{"compound": "rutile TiO₂", "space_group": "No. 136", "system": "copper substituting for titanium (Cu_Ti), spin state with total moment 3 μB for defect charge 0 and 2 μB for defect charge -1", "method": "HSE", "remark": "the same atoms are lower as another defect; depends on the cell's size; such values missed their lab check", "effective phonon energy (charge 0, along the 0/-1 configuration coordinate) [meV]": 29, "relaxation energy (charge -1, from the geometry of charge 0) [eV]": 1.15, "Huang Rhys factor (charge -1, from the geometry of charge 0)": 32, "effective phonon energy (charge -1, along the 0/-1 configuration coordinate) [meV]": 30, "emission width at 0 K (electron capture at charge 0) [eV]": 0.48}
{"compound": "monoclinic ZrO2", "space_group": "P21/c", "system": "Cu on Zr's site, net spin 1 μB at charge 0 and 0 μB at charge -1", "method": "HSE", "remark": "the spin is unsure; a lower electronic state was found; such values missed their lab check", "effective phonon energy (charge 0, along the 0/-1 configuration coordinate) [meV]": 34, "relaxation energy (charge -1, from the geometry of charge 0) [eV]": 1.50, "Huang Rhys factor (charge -1, from the geometry of charge 0)": 37, "effective phonon energy (charge -1, along the 0/-1 configuration coordinate) [meV]": 36, "emission width at 0 K (electron capture at charge 0) [eV]": 0.62}
{"compound": "ordered Hf₀.₅Zr₀.₅O₂", "space_group": "No. 7", "system": "titanium substituting for hafnium (Ti_Hf), spin state with total moment 1 μB for defect charge +1 and 0 μB for defect charge 0", "method": "HSE", "remark": "the same atoms are lower as another defect; such values missed their lab check", "effective phonon energy (charge +1, along the +1/0 configuration coordinate) [meV]": 30, "relaxation energy (charge 0, from the geometry of charge +1) [eV]": 1.51, "Huang Rhys factor (charge 0, from the geometry of charge +1)": 39, "effective phonon energy (charge 0, along the +1/0 configuration coordinate) [meV]": 34, "emission width at 0 K (electron capture at charge +1) [eV]": 0.62}
{"compound": "MgO", "space_group": "Fm-3m", "system": "Li on Mg's site, net spin 1 μB at charge 0 and 0 μB at charge -1", "method": "HISS", "remark": "such values missed their lab check", "effective phonon energy (charge 0, along the 0/-1 configuration coordinate) [meV]": 60, "relaxation energy (charge -1, from the geometry of charge 0) [eV]": 1.54, "Huang Rhys factor (charge -1, from the geometry of charge 0)": 22, "effective phonon energy (charge -1, along the 0/-1 configuration coordinate) [meV]": 65, "emission width at 0 K (electron capture at charge 0) [eV]": 0.78}
{"compound": "m-HfO₂", "system": "titanium substituting for hafnium adjacent to magnesium substituting for hafnium (Ti_Hf–Mg_Hf), net spin moment: 0 μB for charge 0, 1 μB for charge -1, metastable defect configuration for charge 0", "method": "HISS", "remark": "may be a broken-symmetry spin state; one charge is never the lowest (negative U); such values missed their lab check", "effective phonon energy (charge 0, along the 0/-1 configuration coordinate) [meV]": 26, "relaxation energy (charge -1, from the geometry of charge 0) [eV]": 1.39, "Huang Rhys factor (charge -1, from the geometry of charge 0)": 43, "effective phonon energy (charge -1, along the 0/-1 configuration coordinate) [meV]": 28}
{"compound": "wurtzite GaN", "space_group": "P63mc", "system": "Ca on Ga's site next to Si on Ga's site, net spin 1 μB at charge +1 and 0 μB at charge 0", "method": "r²SCAN", "remark": "one charge would lose its carrier to a band; such values missed their lab check", "effective phonon energy (charge +1, along the +1/0 configuration coordinate) [meV]": 20, "relaxation energy (charge 0, from the geometry of charge +1) [eV]": 0.25, "Huang Rhys factor (charge 0, from the geometry of charge +1)": 4.9, "effective phonon energy (charge 0, along the +1/0 configuration coordinate) [meV]": 32, "emission width at 0 K (electron capture at charge +1) [eV]": 0.32}
{"compound": "beta-Si3N4", "space_group": "P63/m", "system": "C on Si's site next to C on Si's site, net spin 1 μB at charge +1 and 0 μB at charge 0, in a metastable form at charge +1", "method": "r²SCAN", "remark": "the pair isn't bound at some charges; such values missed their lab check", "effective phonon energy (charge +1, along the +1/0 configuration coordinate) [meV]": 54, "relaxation energy (charge 0, from the geometry of charge +1) [eV]": 0.77, "Huang Rhys factor (charge 0, from the geometry of charge +1)": 11, "effective phonon energy (charge 0, along the +1/0 configuration coordinate) [meV]": 63, "emission width at 0 K (electron capture at charge +1) [eV]": 0.61}
{"compound": "C-type Y2O3", "system": "Mn on Y's site, on the Y site with 6 O neighbours at a mean 2.28 Å, net spin 4 μB at charge +2 and 3 μB at charge +1", "method": "DD-r2SCAN", "remark": "the same atoms are lower as another defect; such values missed their lab check", "effective phonon energy (charge +2, along the +2/+1 configuration coordinate) [meV]": 32, "relaxation energy (charge +1, from the geometry of charge +2) [eV]": 1.51, "Huang Rhys factor (charge +1, from the geometry of charge +2)": 39, "effective phonon energy (charge +1, along the +2/+1 configuration coordinate) [meV]": 35, "emission width at 0 K (electron capture at charge +2) [eV]": 0.62}
{"compound": "β-Ga₂O₃", "space_group": "No. 12", "system": "interstitial hydrogen adjacent to lithium substituting for gallium (Hᵢ–Li_Ga), Ga site type: 4 × O at mean 1.84 Å, spin polarization 2 μB at q = +1 and 1 μB at q = 0", "method": "r²SCAN", "remark": "such values missed their lab check", "effective phonon energy (charge +1, along the +1/0 configuration coordinate) [meV]": 34, "relaxation energy (charge 0, from the geometry of charge +1) [eV]": 0.83, "Huang Rhys factor (charge 0, from the geometry of charge +1)": 17, "effective phonon energy (charge 0, along the +1/0 configuration coordinate) [meV]": 39, "emission width at 0 K (electron capture at charge +1) [eV]": 0.45}